First-principles data

BiSb3O4F12 [P1, triclinic], (010) face by r2SCAN+rVV10 -> E_vac − E_VBM (semilocal DFT) 10.05 eV, semilocal electron affinity χ = E_vac − E_C 7.70 eV
TlScO2 [R-3m, rhombohedral], (10-11) face by r2SCAN meta-GGA -> E_vac − E_VBM (semilocal DFT) 4.68 eV, semilocal electron affinity χ = E_vac − E_C 3.59 eV
boron subarsenide (B6As), (01-12) face by r2SCAN+rVV10 -> E_vac − E_VBM (semilocal DFT) 6.30 eV, semilocal electron affinity χ = E_vac − E_C 3.38 eV
LiMgInF6 [P321, trigonal], (11-20) face, against: InP by r2SCAN+rVV10 -> E_vac − E_VBM (semilocal DFT) 10.10 eV, semilocal electron affinity χ = E_vac − E_C 3.86 eV